DFT results

RPBE run on C diffusion along the bcc Mo Σ3[11̄0](112) STGB (remark: the same calculation in r2SCAN missed its lab check) finished: E_segr vs the solute in its ground-state site in bulk Mo (<0 = bound) = -1.23 eV